Calculated properties

1. CuAsF₆ (space group R-3): r²SCAN volume 12.9 Å³/atom
2. ThCr2Si2-type BaNi₂As₂, (001)-oriented surface, ISPIN = 1: GGA-PBE surface energy 0.62 J/m2
3. Nb₃Rh₂Bi₂ (space group I4/mmm), (001)-oriented surface: r2SCAN+rVV10 work function 3.98 eV
4. PtHg (space group R-3m): r2SCAN+rVV10 density 18.46 g/cm³, cohesive energy 3.29 eV/atom, states at Fermi level 0.498 per eV per atom
5. PrMgGe (space group P4/nmm): r²SCAN (remark: 4f moments left out) largest atomic moment 0.30 μB, magnetisation 0.13 T, size of the spin polarisation at Fermi level 15 %, lead of parallel spins over the best other order 21.4 meV per magnetic atom
6. TiBH (space group Cmcm): r²SCAN net moment 0.00 μB/atom
7. Ge, doped with 10^19.9 cm⁻³ Ga, grown at 900 °C: VASP (PBEsol) log10 of the holes per cm³ 19.90, acceptor level 0.00790 eV
8. Lu₂O₂S (space group P-3m1): r²SCAN energy of formation -3.46 eV/atom
9. Ac₂AsTe (space group R-3m), (10-14)-oriented surface: RPBE adsorption energy of H by RPBE 0.13 eV, adsorption energy of CO by RPBE -0.41 eV, adsorption energy of H less that of CO by RPBE 0.54 eV
10. 20 µm thick 3C-SiC layer doped at 2 × 10¹⁵ cm⁻³: GGA-PBEsol energy above the binaries 0.0 meV per atom
11. KBiO₃ (space group R-3), neutral O vacancy (VO): r²SCAN change of the net moment by a vacancy 0.00 μB
12. Ba₂FeO₄ (space group I4/mmm): r2SCAN+U (remark: the magnetic order is undecided) largest atomic moment 3.49 μB, magnetisation 0.44 T, size of the spin polarisation at Fermi level 100 %, lead of parallel spins over the best other order 1 meV per magnetic atom